DFT results

PBE+D3(BJ) gives HfSSe (Cm) a hole mass (harmonic mean over directions) of 0.363 m_e. PBE gives GaLuO3 (R3c) (remark: doubtful) a hole mass (harmonic mean over directions) of 6.602 m_e. r2SCAN gives Ta2Y5LaO14 (C2/m) a hole mass (harmonic mean over directions) of 1.977 m_e. PBEsol predicts that Zr2SrBa3O8 (Amm2) (remark: doubtful) has a hole mass (harmonic mean over directions) of 1.775 m_e.